1. fluorinated α-Al2O3(0001), with 5.1 terminal F and 5.1 bridging F per nm², etch step *AlF2 + HF(g) → *AlF2-F + H (on 1 O) (HF splitting its H-F bond), 1.37 nm² cell: HSE06-D3(BJ)//r2SCAN+rVV10 (remark: not checked against measurements; a higher saddle may lie on the way; other bonds change too; the product isn't quite the equation's) energy barrier for the reverse reaction 0.27 eV
2. pristine Co(0001), reaction HfCl4 → HfCl4* (between the inhibitors) at a full inhibitor layer of (dimethylamino)trimethylsilane (bound by SiMe3(NMe2) → SiC5H14N* + ½ H2; 2.0 per nm²), 1.47 nm² cell, gas at 10 Pa: transition-state theory on optB88-vdW//r2SCAN+rVV10 (remark: not checked against measurements; from a constrained structure, not a true saddle; the inhibitors move aside, over an unknown barrier; the top may be a constrained point on the way into the layer; with estimated vibrations) log10[k(250 °C)/s⁻¹] for the adsorbed precursor state reacting 11.8
3. isolated Rh adatom on Rh(111) with in-surface Mg at a concentration of 1/4 ML: transition-state theory on RPBE with PBEsol's prefactor (remark: not checked against measurements; the added element's arrangement is assumed) surface-diffusion hop rate per path, lowest-barrier direction, 25 °C 0.23 s⁻¹, surface-diffusion hop rate per path, lowest-barrier direction, 100 °C 95 s⁻¹, surface-diffusion hop rate per path, lowest-barrier direction, 250 °C 91000 s⁻¹, surface-diffusion hop rate per path, lowest-barrier direction, 400 °C 4.1e+06 s⁻¹
4. monoclinic (P21/c) Hf0.5Zr0.5O2 with Y on 6.25% of the cation sites and compensating vacancies on 1.56% of the O sites, clamped to the polar phase's (001) plane at -2% biaxial strain, in its own lowest orientation, one quasi-random Hf15Zr15Y2O63 cell: r2SCAN+rVV10 (remark: not checked against measurements) film energy relative to the polar orthorhombic phase (Pca2_1) film -12.2 meV per formula unit
5. bare Ir(111) surface, N atom (bonded to H, and to 3 Ir of the surface) of intact adsorbed NH, coverage 0.98 per nm²: r2SCAN ΔSCF on r2SCAN+rVV10 geometries N 1s BE (vs. E_F, one-point calibration to experiment) 398.04 eV
6. a Si dangling bond (backed by three O) with added NH2 near the interface of SiO2 on Si(001), 3.1 Å into the amorphous SiO2 from interface 1: HISS (remark: one site in one model; the site was built around H, so may be tight; a lower structure may be missing; not checked against measurements) passivation reaction energy (negative if exothermic) exchanging atoms with N2 molecules and H2 molecules (Fermi level at mid-gap of Si) -4.02 eV, reaction energy for passivation by NH₃ with release of 1/2 H₂ (E_F at Si mid-gap, negative = exothermic) -2.79 eV
7. gaseous SnMeI, name: iodo(methyl)tin: ωB97M-V//ωB97X-D3(BJ) GS spin multiplicity 1
8. hexagonal wurtzite GaN with 4.17% anion-site P doping, stress-free, Ga48P2N46 cell, single domain: PBEsol (remark: not checked against measurements) piezoelectric modulus e33 0.72 C/m², piezoelectric modulus e31 -0.39 C/m², piezoelectric modulus e15 -0.27 C/m², effective thin-film piezoelectric coefficient e31,f -0.56 C/m²